First-principles data

[HSE06] hafnium zirconate (Pc, No. 7), Sc incorporated on the Hf sublattice complexed with an O vacancy defect (Sc_Hf–Vac_O), polar orthorhombic phase, Hf and Zr in alternate (001) planes, charge +2, spin 1/2, on the O site with 2 Hf and 1 Zr at a mean 2.11 Å, about C1 symmetry, nucleus: O with 2 Zr at 2.17 to 2.27 Å and 1 Sc at 2.24 Å, with the most spin: isotropic ¹⁷O hyperfine coupling a = -47.8 MHz, axial ¹⁷O hyperfine coupling b (A∥ = a + 2b) = -121 MHz, quadrupole coupling eQVzz/h of ¹⁷O = -13.7 MHz, field-gradient asymmetry η = 0.07, net spin on the atom (in its Voronoi cell) = 0.808 electrons, net s spin on the atom (in its PAW sphere) = 0.012 electrons
[PBEsol on HSE06 geometries] monoclinic hafnium(IV) oxide (P21/c, No. 14), Sc incorporated on the Hf sublattice complexed with Ta incorporated on the Hf sublattice (Sc_Hf–Ta_Hf), charge +1, spin 1/2, about C1 symmetry, nucleus: O with 3 Hf at 2.04 to 2.15 Å, 2.76 Å from the atom with the most spin: isotropic ¹⁷O hyperfine coupling a = -4.99 MHz, axial ¹⁷O hyperfine coupling b (A∥ = a + 2b) = -12.1 MHz, quadrupole coupling eQVzz/h of ¹⁷O = -1.22 MHz, net spin on the atom (in its Voronoi cell) = 0.077 electrons
[HSE06] β-Ga2O3 (C2/m), Li on Ga's site, charge -1, spin 1/2, on the Ga site with 4 O at a mean 1.84 Å, about Cs symmetry, nucleus: O with 2 Ga at 1.78 to 1.84 Å and 1 Li at 1.83 Å, 2.94 Å from the atom with the most spin, mean of 2 alike: isotropic ¹⁷O hyperfine coupling a = -3.06 MHz, axial ¹⁷O hyperfine coupling b (A∥ = a + 2b) = -3.38 MHz, quadrupole coupling eQVzz/h of ¹⁷O = -5.82 MHz, field-gradient asymmetry η = 0.66, net spin on the atom (in its Voronoi cell) = 0.018 electrons, net s spin on the atom (in its PAW sphere) = 0.001 electrons
[r2SCAN on HSE06 geometries] zirconium(IV) silicate (I41/amd, No. 141), N incorporated on the O sublattice complexed with N incorporated on the O sublattice (N_O–N_O), charge +1, spin 1/2, about C1 symmetry, nucleus: O with 1 Si at 1.62 Å and 2 Zr at 2.09 to 2.42 Å, 2.64 Å from the atom with the most spin (remark: a lower, rearranged state exists; in a test radical the isotropic part was over 25% off the all-electron value): isotropic ¹⁷O hyperfine coupling a = -2.03 MHz, axial ¹⁷O hyperfine coupling b (A∥ = a + 2b) = -5.24 MHz
[HSE06] cubic yttrium sesquioxide, Ca incorporated on the Y sublattice complexed with Zr incorporated on the Y sublattice (Ca_Y–Zr_Y), charge +1, spin 1/2, on the Y site with 6 O at a mean 2.28 Å and the Y site with 6 O at a mean 2.28 Å, about C1 symmetry, nucleus: O with 3 Y at 2.24 to 2.29 Å and 1 Ca at 2.35 Å, 2.95 Å from the atom with the most spin: isotropic ¹⁷O hyperfine coupling a = -2.70 MHz, axial ¹⁷O hyperfine coupling b (A∥ = a + 2b) = -4.36 MHz, quadrupole coupling eQVzz/h of ¹⁷O = 0.81 MHz, field-gradient asymmetry η = 0.77, net spin on the atom (in its Voronoi cell) = 0.024 electrons, net s spin on the atom (in its PAW sphere) = 0.001 electrons
[PBEsol on HSE06 geometries] anatase titanium(IV) oxide, Al incorporated on the Ti sublattice complexed with interstitial H (Al_Ti–H_i), charge +1, spin 1/2, about Cs symmetry, nucleus: O with 1 Al at 1.92 Å and 2 Ti at 2.08 to 2.35 Å, with the most spin (remark: a lower, rearranged state exists): isotropic ¹⁷O hyperfine coupling a = -27.8 MHz, axial ¹⁷O hyperfine coupling b (A∥ = a + 2b) = -99.8 MHz, quadrupole coupling eQVzz/h of ¹⁷O = -10.1 MHz, net spin on the atom (in its Voronoi cell) = 0.683 electrons
[HSE06] α-aluminum(III) oxide, Cr incorporated on the Al sublattice (Cr_Al), charge +1, spin 1, about C1 symmetry, nucleus: O with 1 Cr at 1.84 Å and 3 Al at 1.89 to 2.04 Å, 1.84 Å from the atom with the most spin: isotropic ¹⁷O hyperfine coupling a = 3.18 MHz, axial ¹⁷O hyperfine coupling b (A∥ = a + 2b) = -3.40 MHz, quadrupole coupling eQVzz/h of ¹⁷O = -2.81 MHz, field-gradient asymmetry η = 0.48, net spin on the atom (in its Voronoi cell) = 0.004 electrons, net s spin on the atom (in its PAW sphere) = -0.001 electrons
[PBEsol on HSE06 geometries] cassiterite (tin(IV) oxide), Cr incorporated on the Sn sublattice (Cr_Sn), charge -1, spin 3/2, about D2h symmetry, nucleus: O with 1 Cr at 2.02 Å and 2 Sn at 2.04 Å, 2.02 Å from the atom with the most spin, mean of 2 alike (remark: not a gapped ground state in this method): isotropic ¹⁷O hyperfine coupling a = 0.81 MHz, axial ¹⁷O hyperfine coupling b (A∥ = a + 2b) = -0.41 MHz, quadrupole coupling eQVzz/h of ¹⁷O = 5.99 MHz, net spin on the atom (in its Voronoi cell) = 0.004 electrons